First-principles data

Si(111), with one F on each top Si atom, etch step (*Si)3SiF + NH3(g) → (*Si)3Si(NH2) + HF(g) (NH3 replacing F), 1.15 nm² cell / transition-state theory on HSE06-D3(BJ)//r2SCAN+rVV10 (remark: r2SCAN+rVV10 missed its lab check on barriers; the products lie above the transition state) / log10 of the reaction rate per free site in s⁻¹ from the gas phase at 1 Torr and 25 °C: -1.7 / log10 of the reaction rate per free site in s⁻¹ from the gas phase at 1 Torr and 250 °C: -0.4 / log10 of the reaction rate per free site in s⁻¹ from the gas phase at 1 Torr and 600 °C: 0.4 / common logarithm of the rate coefficient in s⁻¹ for crossing the barrier from the adsorbed state at 25 °C: 5.4 / common logarithm of the rate coefficient in s⁻¹ for crossing the barrier from the adsorbed state at 250 °C: 8.3
hydroxylated (101) face of α-cristobalite (SiO₂) bearing 4.9 Q³ silanols per nm², etch step (*O)3SiF + NH3(g) → (*O)2SiF(NH2) + *OH (NH3 breaking the Si-O back bond), 1.63 nm² surface cell / transition-state theory on HSE06-D3(BJ)//r2SCAN+rVV10 with a CCSD(T) cluster correction (remark: r2SCAN+rVV10 missed its lab check on barriers; a higher saddle may lie on the way) / log10 of the reaction rate per free site in s⁻¹ from the gas phase at 1 Torr and 250 °C: -10.2 / log10 of the reaction rate per free site in s⁻¹ from the gas phase at 1 Torr and 600 °C: -5.2 / common logarithm of the rate coefficient in s⁻¹ for crossing the barrier from the adsorbed state at 25 °C: -21.1 / common logarithm of the rate coefficient in s⁻¹ for crossing the barrier from the adsorbed state at 250 °C: -7.0 / common logarithm of the rate coefficient in s⁻¹ for crossing the barrier from the adsorbed state at 600 °C: 0.5